crystal; case; theory; remark; greatest depth of the Xe (below the host's highest atom, negative above it) [Å]; closest approach of the projectile to any Br atom [Å]; closest approach of the projectile to any Si atom [Å]; greatest recoil energy of any of the slab's Si atoms [eV]; greatest recoil energy of any of the slab's Br atoms [eV]
Br-terminated Si(100)-(2×1) (one Br per dimer atom); one impact of a neutral 25 eV Xe atom, incident along the normal, on a line that passes 0.93 Å from Br 2.1 Å above the top and 0.70 Å from Si at the top, slab at 0 K; r2SCAN molecular dynamics; one trajectory, not a mean; -1.02; 2.06; 2.78; 1.48; 13.88